Computed values

We ran DFT-r2SCAN on YAg$_{2}$F$_{6}$ (space group Immm) and found that its Re(ε) at 633 nm is 2.4 and its imaginary relative permittivity (2nk) at 633 nm is 0.11.